DFT results

Q: What does SOGGA give for CuPt$_5$Mg$_4$ in P4/mmm (remark: doubtful)?
A: The D(E) averaged from about 0.4 eV below to about 0.4 eV above E$_F$ is 0.280 states/eV per atom.

Task: estimate the DFT-r2SCAN result for a (100) slab of ZnCdSSe in Pmn2$_1$ (6.1 Å thick layer).
Answer: EA 3.68 eV

Task: estimate the r2SCAN-L result for a magnesium atom occupying a niobium lattice site (5-fold site) in γ-Nb$_4$N$_3$ (5% Mg-doped).
Answer: D(E) averaged from about 0.4 eV below to about 0.4 eV above E$_F$ 0.413 states/eV per atom

Task: estimate the DFT-HSE06 result for a neutral Si vacancy in CaNbSi2O7 in C2 (33-atom cell).
Answer: D(E) averaged from about 0.4 eV below to about 0.4 eV above E$_F$ 0.145 states/eV per atom